First-principles data

We ran PBEsol ΔSCF on r²SCAN geometries on a copper-site vacancy (V_Cu) in cuprite (Cu2O) (charge -1, atom: Cu with 2 O at 1.84 Å, 3.0 Å from the defect) (remark: such values missed their lab check, which had only other elements) and found that its core-level Cu 2p binding-energy shift (relative to the perfect crystal) is -0.51 eV.